Computed values

[r2SCAN+rVV10] HF on an a-SiO₂ slab with surface densities of 2.1 trimethylsiloxy and 2.1 OH per nm², molecularly adsorbed at 0.69 per nm² (remark: not checked against measurements; distant slab atoms move, so it may depend on the cell's size; one small patch, and a learned potential made the glass; the surface is metastable, as it has a lower form): adsorption energy (negative if bound) = -0.58 eV
[HSE06-D3//r2SCAN+rVV10] PH3 adsorbed on Si(100)-(2×1), with one OH and one H on each dimer, and every OH on the same side of the row, coverage 0.85 per nm², intact (remark: not checked against measurements): adsorption energy (negative if bound) = -0.39 eV
[r2SCAN+rVV10] 2,2,6,6-tetramethyl-3,5-heptanedione (enol) adsorbed on bare Mo(110), molecularly adsorbed at 0.65 per nm² (remark: this method missed its lab check): adsorption energy (negative if bound) = -3.16 eV
[r2SCAN+rVV10//rev-vdW-DF2] SiH₂Br₂ surface species on an WSi₂(112) slab (tetragonal, Si-terminated) (remark: the same calculation in rev-vdW-DF2 missed its lab check): adsorption energy (negative if bound) = -0.49 eV, formation energy (against HBr(g), SiH4(g) and H2(g)) = -2.08 eV
[HSE06-D3//r2SCAN+rVV10] Si(OEt)4 adsorbed on hydroxylated wurtzite ZnO(10-10), with 3.0 terminal OH, 3.0 bridging OH and 3.0 H2O per nm², molecularly adsorbed at 0.75 per nm² (remark: not checked against measurements): adsorption energy (negative if bound) = -0.96 eV
[r2SCAN+rVV10] CF₄ over a complete fcc-hollow H adlayer on Ru(0001), molecularly adsorbed at 0.99 per nm² (remark: not checked against measurements): adsorption energy (negative if bound) = -0.22 eV
[ωB97M-V//r2SCAN+rVV10] Ta(NtBu)(NEt2)3 adsorbed on bare MgO(100), coverage 0.57 per nm², intact (remark: not checked against measurements): adsorption energy (negative if bound) = -1.26 eV
[ωB97M-V//r2SCAN+rVV10] MoO2Cl2 adsorbed on hydroxylated monoclinic HfO2(-111), with 2.3 terminal OH and 2.3 bridging OH per nm², coverage 0.76 per nm², intact (remark: not checked against measurements): adsorption energy (negative if bound) = -2.41 eV
[r2SCAN+rVV10//rev-vdW-DF2] SiO adsorbed on Si-terminated tetragonal MoSi2(112) (remark: the same calculation in rev-vdW-DF2 missed its lab check; the surface itself rearranges): adsorption energy (negative if bound) = -2.80 eV, formation energy (against H2O(g), SiH4(g) and H2(g)) = -1.05 eV
[optB88-vdW//rev-vdW-DF2] ring fragment cyclo[CH₂CH₂CH₂CH₂CHCH] bound to the Si-terminated (111) surface of C54-type TiSi₂ (remark: the same calculation in rev-vdW-DF2 missed its lab check): adsorption energy (negative if bound) = -0.86 eV, formation energy (against CH4(g) and H2(g)) = 4.36 eV
[HSE06-D3//r2SCAN+rVV10] HCl adsorbate on bixbyite Y₂O₃(111) bearing 9.3 F per nm² from fluorination, molecularly adsorbed at 0.52 per nm² (remark: not checked against measurements; one of several forms of this termination; at best metastable, as a reacted form is lower in r2SCAN+rVV10; a bond of the surface opens): adsorption energy (negative if bound) = -0.59 eV
[r2SCAN+rVV10] SiH3(NMe2) adsorbed on bare rutile SnO2(110), molecularly adsorbed at 0.78 per nm² (remark: not checked against measurements; depends on the slab's thickness; at best metastable, as a reacted form is lower in r2SCAN+rVV10): adsorption energy (negative if bound) = -1.96 eV
[r2SCAN+rVV10//rev-vdW-DF2] AlH₂Cl(ads) on RuAl(100) with Al termination (remark: the same calculation in rev-vdW-DF2 missed its lab check): adsorption energy (negative if bound) = -2.70 eV, formation energy (against Al(s), HCl(g) and H2(g)) = -2.80 eV
[rev-vdW-DF2] CH₃CH(CH₃)OH(ads) on F-precovered Ir(111) with an F areal density of 11.6 × 10^14 cm⁻², cell cross-section 1.03 nm^2 (remark: this method missed its lab check on clean surfaces): adsorption energy (negative if bound) = -2.29 eV, change in adsorption energy from the clean surface (positive if weaker) = -1.42 eV
[r2SCAN+rVV10//rev-vdW-DF2] Ni(EtCp)2 adsorbed on Si-terminated NiSi2(111) (remark: the same calculation in rev-vdW-DF2 missed its lab check): adsorption energy (negative if bound) = -1.45 eV, formation energy (against Ni(s), CH4(g) and H2(g)) = 15.17 eV
[rev-vdW-DF2] adsorbed MoCl₅ on the NH-terminated TiN(111) surface, with NH groups occupying all of the next N positions, molecularly adsorbed at 1.08 per nm² (remark: not checked against measurements; an idealized termination): adsorption energy (negative if bound) = -1.87 eV
[r2SCAN+rVV10] SiH(NMe2)3 adsorbed on Si0.5Ge0.5(100)-(2×1), with one H on each dimer atom, molecularly adsorbed at 0.82 per nm² (remark: not checked against measurements; one random arrangement of the alloy): adsorption energy (negative if bound) = -0.59 eV
[HSE06-D3//r2SCAN+rVV10] hydroxylated α-Al₂O₃(0001) (15.3 bridging OH per nm²) with adsorbed Si₅H₁₂, molecularly adsorbed at 0.73 per nm² (remark: not checked against measurements): adsorption energy (negative if bound) = -0.73 eV
[rev-vdW-DF2//r2SCAN+rVV10] GaEt3 adsorbed on a free monolayer of WSe2, molecularly adsorbed at 0.66 per nm² (remark: not checked against measurements): adsorption energy (negative if bound) = -0.67 eV
[r2SCAN+rVV10//rev-vdW-DF2] CH₃CH(CH₃)NCH₂ adsorbed on the Al/Ni termination of NiAl(110) (remark: the same calculation in rev-vdW-DF2 missed its lab check): adsorption energy (negative if bound) = -1.40 eV, formation energy (against CH4(g), NH3(g) and H2(g)) = 3.31 eV
[optB88-vdW//rev-vdW-DF2] CH₃C(NH)NH₂ adsorbed on the Al/Co termination of CoAl(110) (remark: the same calculation in rev-vdW-DF2 missed its lab check): adsorption energy (negative if bound) = -1.71 eV, formation energy (against CH4(g), NH3(g) and H2(g)) = 1.05 eV
[rev-vdW-DF2] CH₃CHCH₂/Rh(111) (remark: this method missed its lab check): adsorption energy (negative if bound) = -1.27 eV, formation energy (against CH4(g) and H2(g)) = 1.56 eV
[vdW-DF2] Mo(CO)₆ on unpassivated, bare W(110), molecularly adsorbed at 0.88 per nm² (remark: the same calculation in r2SCAN+rVV10 missed its lab check; at best metastable, as a reacted form is lower in r2SCAN+rVV10): adsorption energy (negative if bound) = -1.73 eV
[RPBE//rev-vdW-DF2] Al(CH3CH(CH2)CH3)3 adsorbed on Al-terminated θ-CuAl2(001) precovered with 1.6 dmap per nm², 1.83 nm² cell, dmap: 1-dimethylamino-2-propoxide (remark: the same calculation in rev-vdW-DF2 missed its lab check on clean surfaces; an adsorbed state may be short-lived; only a state on top of the layer, and a chemisorbed one may have been missed; it may split as it lands): adsorption energy (negative if bound) = 0.72 eV